According to r2SCAN, o-LiBH$_4$ has a magnetic moment of 0.00 μB per atom.